DFT results

1. CoSi2(111) without adsorbates, its outer trilayer consisting of one Co plane between two Si planes, O atom (bonded to S, and to Si of the surface; one of 2 alike) of intact adsorbed SO2, at a coverage of 0.91/nm²: r²SCAN+rVV10 bond length d(O-S) 1.63 angstrom, adsorbate–substrate bond distance d(O–Si) 1.75 angstrom, vertical distance above the highest heavy atom of the adsorbate-free surface 1.6 angstrom